DFT results

luzonite-type In<sub>0.25</sub>Ga<sub>0.75</sub>P (space group P-43m)
functional: LAK
volume per atom: 22.4 Å^3/atom

rhombohedral ordered Ga<sub>0.5</sub>Al<sub>0.5</sub>N (space group R-3m)
functional: revPBE
effective mass of electrons: 0.33 m0

CaTa2O6 (space group P-31m)
functional: PET-OMAD-S (machine-learned potential)
remark: without LO-TO splitting
highest optical phonon frequency at Γ: 731 cm^-1

L12 PdAu<sub>3</sub>
functional: EAM (force field)
ΔH<sub>mix</sub> from the Fm-3m end members Pd and Au: -28.46 meV atom⁻¹